First-principles data

gas-phase abstraction Pt(MeCp)(CH3)3 + CH3 → Pt(MeCp)(CH2)(CH3)2 + CH4 / transition-state theory with Eckart tunneling on r²SCAN-D4//ωB97X-D3(BJ) (remark: not checked against measurements) / log10 of the rate constant in cm³ molecule⁻¹ s⁻¹ (100 °C, high-pressure limit) -17.3 / log10 of the rate constant in cm³ molecule⁻¹ s⁻¹ (200 °C, high-pressure limit) -16.7 / log10 of the rate constant in cm³ molecule⁻¹ s⁻¹ (300 °C, high-pressure limit) -16.2 / log10 of the rate constant in cm³ molecule⁻¹ s⁻¹ (400 °C, high-pressure limit) -15.8
isolated neutral Sb–Tl atom pair, most stable electronic state found / scalar-relativistic r²SCAN / highest occupied orbital energy (0.4 Å apart) -4.22 eV / highest occupied orbital energy (0.45 Å apart) -3.43 eV / highest occupied orbital energy (0.5 Å apart) -3.08 eV / highest occupied orbital energy (0.6 Å apart) -3.92 eV / highest occupied orbital energy (0.7 Å apart) -2.63 eV / highest occupied orbital energy (0.8 Å apart) -1.59 eV
In2O3 in the Ia-3 structure with 3.12% substitution of In by Nb (9.5×10²⁰ cm⁻³), periodic neutral impurity centers of point group 2, first coordination shell of 6 O, pristine r2SCAN lattice vectors, non-SOC calculation / r2SCAN meta-GGA (remark: not checked against measurements; another form is close in energy, and other methods may prefer it) / Fermi level above the conduction band edge (undoped host with as many electrons in jellium) 1.702 eV
β-silicon nitride, complex of a B-for-Si substitution and a B-for-Si substitution, lowest-energy configuration for each charge state / r2SCAN meta-GGA (remark: not checked against measurements) / relaxation volume (charge -1, Fermi level at the valence band top) -13.2 Å³ / relaxation volume (charge -1, Fermi level at the conduction band bottom) -15.5 Å³
aqueous oxidation of the Si-Si bond of Si(SiH3)2(OH)-SiH3 (a cluster model of silicon) by H2O2 with H3O⁺, 3 extra waters included explicitly, relative to the preassociated etchant at 1 M, single-step oxidation path / ωB97M-V/C-PCM//B3LYP-D4 (remark: this method missed its lab check) / Gibbs energy of the reactant complex relative to the separated reactants (25 °C) 13.5 kJ/mol / Gibbs energy of the transition state relative to the separated reactants (2 Si-O bonds form, Si-Si breaks, O-O breaks and 3 H transfers, 25 °C) 112.1 kJ/mol / Gibbs energy of the product complex relative to the separated reactants (25 °C) -521.0 kJ/mol
quartz (silica) [P3221, #154], Fe-for-Si substitution, charge +1, spin 3/2, about C2 symmetry, nucleus: O with 2 Si at 1.60 to 1.63 Å, 4.22 Å from the atom with the most spin, mean of 2 alike, the higher in isotropic coupling's size of 2 such / r²SCAN on HSE06 geometries / quadrupole coupling eQVzz/h of ¹⁷O -5.17 MHz / net spin on the atom (in its Voronoi cell) -0.008 electrons
SiICH3* dissociation to CH3* + SiI* on NbSi2(10-12)-Si / optB88-vdW//rev-vdW-DF2 (remark: not checked against measurements; a pose with a barely broken bond is lower) / reaction energy (each species adsorbed separately) -0.47 eV
Ru_Si in ZrSi2(021) (Si-terminated, top-plane site), axes c < a < b / BEEF-vdW on rescaled rev-vdW-DF2 geometries (remark: the same calculation in rev-vdW-DF2 missed its lab check on pure metals) / substitution energy (Ru taken from solid Ru, Si returned to solid Si) 1.38 eV / segregation energy (from the like site 5.6 Å deep, negative if this site is favored) -0.27 eV
gas-phase reaction HfCpCl3 + Si(NH2)4 → Hf(NHSi(NH2)3)Cl3 + CpH, second reactant: a molecular model of an amino group; surface modeled: silicon nitride / ωB97M-V//ωB97X-D3(BJ) (remark: not checked against measurements; the pair has a much lower bound form, so the molecule may stay on the site instead; the new group bends back onto the metal, which a surface may not allow) / reaction enthalpy at 298 K 13.7 kJ/mol / Gibbs energy of reaction at 100 °C and 1 bar 12.8 kJ/mol / Gibbs energy of reaction at 200 °C and 1 bar 13.2 kJ/mol / Gibbs energy of reaction at 300 °C and 1 bar 13.9 kJ/mol / Gibbs energy of reaction at 400 °C and 1 bar 14.7 kJ/mol
gas-phase reaction ReH(CO)5 → ReH(CO)4 + CO / ωB97M-V//PBE0-D3(BJ) (remark: not checked against measurements) / bond dissociation enthalpy at 298 K 191.3 kJ/mol / Gibbs energy of reaction at 298 K and 1 bar 141 kJ/mol / Gibbs energy of reaction at 500 K and 1 bar 106 kJ/mol / Gibbs energy of reaction at 700 K and 1 bar 70 kJ/mol
amorphous oxide with a metal composition of In:Ga:Zn = 5:1:3, Zn atom (neighbours O at 1.94, 2.00, 2.02 and 2.21 Å; H at 1.69 Å; nearest metal In at 2.91 Å; 1.69 Å from the defect) at interstitial H (charge 0; as H on metal; nearest metals Zn at 1.7 Å, In at 2.2 Å, Zn at 2.6 Å, Ga at 3.0 Å and Ga at 3.2 Å) / r2SCAN meta-GGA (remark: a learned potential made the glass; the structure isn't a minimum in HSE06; the isotropic part lacks core polarization; this form is never the stable one in HSE06) / isotropic ⁶⁷Zn hyperfine coupling -48.7 MHz / principal ⁶⁷Zn hyperfine value (smallest in size) -27.3 MHz / principal ⁶⁷Zn hyperfine value (middle in size) -52.6 MHz / principal ⁶⁷Zn hyperfine value (largest in size) -66.1 MHz
amorphous In-Ga-Zn oxide (In:Ga:Zn = 3:1:1), Zn atom (bonded to 4 O; 3.30 Å from the defect) at an O vacancy (charge +2; the missing O was bonded to 2 In, 1 Ga and 1 Zn; nearest metals Zn at 2.1 Å, In at 2.4 Å, Ga at 2.5 Å, In at 2.7 Å and Zn at 3.3 Å) / r2SCAN meta-GGA (remark: not checked against measurements; a learned potential made the glass; includes a lasting rearrangement of the glass; without the cell's charged background, about 0.2 eV higher per unit of positive charge; with the core hole its sign may differ) / initial-state Zn 1s binding-energy shift (relative to its element's mean in the defect-free film) 0.25 eV / initial-state Zn 1s binding-energy shift (relative to the same atom without the defect) 0.08 eV
H-transfer step from adsorbed BHCl2 to the Mo(110) surface, BHCl2* → BCl2* + H* / r²SCAN+rVV10//rev-vdW-DF2 (remark: the same calculation in rev-vdW-DF2 missed its lab check) / activation barrier from the adsorbed reactant 0.46 eV / energy of the transition state relative to the gas-phase reactant -2.18 eV
polar orthorhombic (Pca21) Hf0.5Zr0.5O2 with Ti on 6.25% of the cation sites, (111) film, -2% biaxial strain, Hf15Zr15Ti2O64 SQS cell, single domain, axis 1 = long axis, axis 3 ∥ P (fluorite reference) / DFT-LDA (remark: not checked against measurements) / elastic constant C44 92 GPa / elastic constant C55 104 GPa / elastic constant C66 145 GPa
atomic I adsorbed on Si-terminated PtSi(011) (axes b < a < c) / detailed balance with unit sticking on rev-vdW-DF2 (remark: this method missed its lab check on binding energies) / log10 of the desorption rate constant in s⁻¹ (200 °C) -14.6 / log10 of the desorption rate constant in s⁻¹ (300 °C) -9.6 / log10 of the desorption rate constant in s⁻¹ (400 °C) -6.1
α-alumina [R-3c, #167], Os-for-Al substitution, spin magnetic moments of 2 and 1 μB in charge states +1 and 0, respectively / HISS / mass-weighted displacement ΔQ between the charge states (+1/0) 0.98 amu^½ Å / largest displacement of an atom between the charge states (+1/0) 0.09 Å